Simulation summary

Formula & Symmetry & Method & Magnetic moment per atom [μB/atom] \\
\hline
ScV$_3$CdO$_8$ & Cmc2$_1$ & PBE+U & 0.0 \\